Calculations on Ti_Al at the Σ3 (111)[1-10] STGB in CsCl-type RuAl (one solute atom per 0.62 nm²) with RPBE (remark: not checked against measurements) yield a segregation energy from a substitutional site in bulk RuAl (negative if bound) (most stable site) of 0.24 eV.